Calculated properties

crystal & symmetry & functional & result \\
\hline
ilmenite-type CuVO₃ & R3̄, No. 148 & DFT (r2SCAN) & atomic volume 9.9 Å^3/atom \\
(301) TiPt₈ surface & I4/mmm, No. 139 & DFT (r2SCAN) & WF 5.41 eV \\
β-As2Te3 & R-3m & the study of doping limits (r2SCAN+rVV10, against HSE06's band edges) & E_CBM − E_pin for n-type doping 0.28 eV; p-type Fermi-level pinning energy above the valence-band maximum -0.14 eV \\
Ca₃Au₄Ga₄ & Immm, No. 71 & DFT (r2SCAN) & bulk modulus K 77 GPa \\